AgBi2F8 in C2/m by DFT (r2SCAN) → electron band mass 3.20 m_0
Ba2(OH)2IBr in P3m1 by DFT (r2SCAN) → electron band mass 0.42 m_0
Fr2LiScF6 in Fm-3m by DFT (r2SCAN) → electron band mass 24.00 m_0
KMnSn3O8 in Cm by r²SCAN+U → electron band mass 0.96 m_0